Computed values

Crystal & Symmetry & Functional & Result \\
\hline
Al$_{2}$BaTe$_{4}$ & No. 10 & the study of doping limits (r2SCAN+rVV10, against HSE06's band edges) & p-type dopability limit above the valence band edge -0.01 eV; n-type doping limit below the CBM 0.05 eV; larger of the n-type and p-type doping limits 0.05 eV \\
Ga$_{2}$GeTe & No. 122 & the study of doping limits (r2SCAN+rVV10, against HSE06's band edges) & p-type dopability limit above the valence band edge -0.17 eV; n-type doping limit below the CBM 0.40 eV \\
InGaZrSn4O13 & C2/m & the study of doping limits (r2SCAN, against HSE06's band edges) & p-type dopability limit above the valence band edge 2.46 eV; n-type doping limit below the CBM -0.42 eV \\
AsCdInTe & No. 160 & the study of doping limits (r2SCAN+rVV10, against HSE06's band edges) & p-type dopability limit above the valence band edge 0.19 eV; n-type doping limit below the CBM -0.88 eV \\